compound	symmetry	system	functional	remark	specific surface energy [J m-2]
hexagonal Na₂AgAuTe₂	#187	(11-20) slab, film thickness 9.3 Å	r²SCAN	-	0.3
rhombohedral Li₂BaMg₂Si₂	#166	(10-10) slab, film thickness 5.2 Å	BLYP	doubtful: it includes the strain energy of another functional's geometry	0.8
hexagonal V₄InC₂Sb	#187	(11-20) slab, film thickness 7.7 Å	r2SCAN+SOC	doubtful: it includes the strain energy of another functional's geometry	2.0
MgY3Ir3Zn2	Amm2	(010) surface, 6.1 Å film	r2SCAN+SOC	doubtful: it includes the strain energy of another functional's geometry	1.5
hexagonal Zr₂PtPdGa₂	#187	(11-20) slab, film thickness 4.5 Å	GGA-PBEsol	-	1.8
tetragonal MgSc₅Ni₄	#123	(1 1 0) slab, film thickness 8.9 Å	SG4	doubtful: it includes the strain energy of another functional's geometry	1.4
Au2Ag3	C2/m	(001) surface, 13.6 Å film	r2SCAN+SOC	doubtful: it includes the strain energy of another functional's geometry	1.1
hexagonal Ru₂CoCu	#187	(11-20) slab, film thickness 7.8 Å	GGA-PBEsol	-	2.9
hexagonal MoN₂	#187	(11-20) slab, film thickness 14.4 Å	LDA	doubtful: it includes the strain energy of another functional's geometry	3.6
hexagonal Li₂ZnSi	#194	(0001) slab, film thickness 8.1 Å	r2SCAN+D3(BJ)	doubtful: it includes the strain energy of another functional's geometry	0.6
rhombohedral Sc₄Pt₂AgZn	#166	(11-20) slab, film thickness 4.7 Å	r²SCAN	-	1.2
trigonal Mn₂AlO₆	#162	(10-10) slab, film thickness 8.1 Å	GGA-PBEsol	-	1.9